DFT results

crystal  symmetry  case  theory  remark  result
trigonal Ti2N  P-3m1  constrained to the Hf2N lattice  HSEsol  -  calculated band gap 0.00 eV
orthorhombic NiAgAl  Cmcm  -  r²SCAN  doubtful: it relaxed to a cell whose proportions differ from the given one's by over 8%  density of states within about 0.2 eV of the Fermi level 0.373 states/eV per atom; shear modulus (Hill average) 39.25 GPa; Young's modulus (Hill average) 103.4 GPa; Poisson's ratio (Hill average) 0.318; longitudinal speed of sound in a polycrystal 4.439 km/s; transverse speed of sound in a polycrystal 2.295 km/s
MoNi  Pmma  +6.75% shear strain between [001] and [100]  r²SCAN  without LO-TO splitting  highest zone-center phonon frequency 275 cm-1
hexagonal Sc2GeS  P63/mmc  -  GGA-PBEsol  -  bulk modulus 88 GPa
scheelite-type HfGeO4  -  biaxial ε∥ = +2.4%, (001) plane  HSE  -  calculated band gap 5.80 eV
B19 TiPt  Pmma  +2% biaxial strain in the (001) plane, other dimensions held  GGA-PBEsol  -  lowest optical phonon at the zone centre (negative if imaginary) 66.68 cm⁻¹
TiRhPt  P63/mmc  -  HSE12s  -  bulk modulus 247 GPa
tetragonal Na2SO4  I-42m  -  GGA-PBEsol  -  calculated smallest direct gap 5.073 eV